- NbV4W5 (space group P4/mmm, No. 123), (110) surface, 6.5 Å slab: DFT-LDA calculated E_gap 0.00 eV
- EuCuOSe (space group P4/nmm), (100) surface, 3.9 Å film: HSE calculated E_gap 0.00 eV
- CsNa2Bi (space group P-3m1), (10-11) surface, 8.9 Å film: HSE calculated E_gap 0.49 eV
- CoPt, thin (10-10)-oriented layer, about 9 Å thick, with nickel in place of the outermost platinum: HSE calculated E_gap 0.00 eV
- TiW3 (space group R-3m, No. 166), (0001) surface, 5.5 Å slab: GGA-PBEsol calculated E_gap 0.00 eV
- Li2MgTiO4 (space group I-4m2), (100) surface, 8.1 Å film: r²SCAN calculated E_gap 3.56 eV
- LaIr2GeSi (space group I4mm): vdW-DF3-opt2 calculated E_gap 0.00 eV
- In2PSb (space group Ima2, No. 46), (100) surface, 10.9 Å slab: HISS+SOC calculated E_gap 1.29 eV
- SrMgZnGa2 (space group I-4m2, No. 119), (100) surface, 8.7 Å slab: HSE calculated E_gap 0.00 eV
- SmRu2Ge2 (space group I4/mmm, No. 139), (100) surface, 4.2 Å slab: v2-sregTM calculated E_gap 0.00 eV
- LaFe2Si (space group R-3m, No. 166), (11-20) surface, 4.0 Å slab: GGA-PBEsol calculated E_gap 0.00 eV
- monoclinic Lu2O3, (100) surface, 11.2 Å slab: HISS calculated E_gap 5.39 eV [lab value: bulk Lu2O3 (Ia-3): band gap = 5.5 eV]
- MgLaZn (space group P-62m, No. 189), (10-10) surface, 19.1 Å slab: GGA-PBEsol calculated E_gap 0.00 eV
- In3GaNAs3 (space group Cm, No. 8), (010) surface, 6.0 Å slab: HSE12s calculated E_gap 1.17 eV
- CaPtAl4 (space group Cmcm), (110) surface, 12.1 Å film: HSE calculated E_gap 0.00 eV
- BaCa (space group P4/nmm), (100) surface, 9.3 Å film: r²SCAN calculated E_gap 0.00 eV
- CsAc2F7 (space group Cmmm, No. 65), (100) surface, 11.6 Å slab: HISS+SOC calculated E_gap 8.09 eV
- SrCu2As2, (100) film, about 11 Å thick (on the ordered crystal's own axes), with Ag for the outermost Cu: HSE calculated E_gap 0.00 eV
- MgHg2Te3 (space group Cc): HSE calculated E_gap 1.00 eV
- AuCuSn2 (space group P-3m1), (10-10) surface, 7.3 Å film: HSE calculated E_gap 0.00 eV
- NiSn (space group P6/mmm, No. 191), (10-10) surface, 10.6 Å slab: GGA-PBEsol calculated E_gap 0.00 eV
- ZnO (space group I4/m), (110) surface, 11.6 Å film: HSE calculated E_gap 3.04 eV [lab value: bulk ZnO (P63mc): band gap = 3.2 eV (bulk)]
- L21 ScPt2In, (110) surface, 11.5 Å slab: HSE calculated E_gap 0.00 eV
- KNaCdSnS4 (space group I-4, No. 82), (100) surface, 7.0 Å slab: r2SCAN+rVV10 calculated E_gap 2.57 eV
- Hf2ZrNbS8 (space group Pm, No. 6), 2D form, 2L: HSE06+D3(BJ) calculated E_gap 0.00 eV
- In3AlSb3As (space group Amm2): vdW-DF3-opt2 calculated E_gap 0.00 eV
- ThCd2 (space group P6/mmm, No. 191), (10-11) surface, 8.0 Å slab: HSE calculated E_gap 0.00 eV
- CdO, thin (10-10)-oriented layer, about 13 Å thick, with sulfur in place of the outermost oxygen: r²SCAN calculated E_gap 0.00 eV
- In2Se2S3 (space group C2/m, No. 12): HSE06+D3(BJ) calculated E_gap 1.40 eV
- Ti4IrCu (space group P4/mmm, No. 123): HSE calculated E_gap 0.00 eV
- Hg2MgZn7Se2Te8 (space group Cm): HSE calculated E_gap 1.12 eV
- LiNaPb2Cl6 (space group R3, No. 146): DD-RSH-CAM calculated E_gap 5.74 eV